| formula | system | method | result |
|---|---|---|---|
| atomic Ni adsorbed on Ni(111) | - | rev-vdW-DF2 | minimum Ni-Ni bond length between adsorbate and surface 2.29 Å |
| Ni(CH3N(CH3)CH2C(CH3)O)(dmap) adsorbed on Ni-terminated δ-Ni2Si(100) (axes b < a < c) | dmap: 1-dimethylamino-2-propoxide | rev-vdW-DF2 | minimum Ni-Ni bond length between adsorbate and surface 2.36 Å; shortest adsorbate-to-substrate Ni–Si bond distance 2.37 Å; shortest adsorbate-to-substrate O–Si bond distance 1.77 Å; shortest adsorbate-to-substrate N–Ni bond distance 2.05 Å; shortest adsorbate-to-substrate C–Ni bond distance 2.07 Å; shortest adsorbate-to-substrate O–Ni bond distance 1.93 Å |
| NiCl(ads) on NiAl(110) with Al/Ni termination | - | rev-vdW-DF2 | minimum Ni-Ni bond length between adsorbate and surface 2.33 Å; shortest adsorbate-to-substrate Ni–Al bond distance 2.41 Å; shortest adsorbate-to-substrate Cl–Al bond distance 2.40 Å; length of the Ni–Cl bond in the adsorbed state 2.19 Å |